## cubic W<sub>3</sub>Ti (space group Fm-3m)
SCAN+rVV10 results
near-Fermi-level density of states (DOS, window half-width ≈ 0.4 eV): 0.798 states/eV per atom

## cubic WLiF<sub>6</sub> (space group Fm-3m), Na incorporated on the Li sublattice, 1 in 4
r2SCAN+SOC results
remark: doubtful: the average over energy may be far from the value at the Fermi level itself, and can even change the other way
near-Fermi-level density of states (DOS, window half-width ≈ 0.4 eV): 0.723 states/eV per atom

## MnPt2Ni5 (space group Pmmm), neutral Ni vacancy (site 1 of 4), 32-atom cell
r2SCAN results
near-Fermi-level density of states (DOS, window half-width ≈ 0.4 eV): 0.908 states/eV per atom
spin polarisation near the Fermi level: -61.32 %
total spin magnetic moment of the cell: 34.19 Bohr magnetons
maximum site-projected spin moment: 3.888 Bohr magnetons

## tetragonal Ni<sub>7</sub>Pt<sub>3</sub>Fe<sub>4</sub> (space group P4/mmm), Li incorporated on the Ni sublattice (site 4 of 4), 14.3% Li
v2-sregTM results
near-Fermi-level density of states (DOS, window half-width ≈ 0.4 eV): 0.968 states/eV per atom
spin polarisation near the Fermi level: -52.20 %
total spin magnetic moment of the cell: 15.83 Bohr magnetons
maximum site-projected spin moment: 2.775 Bohr magnetons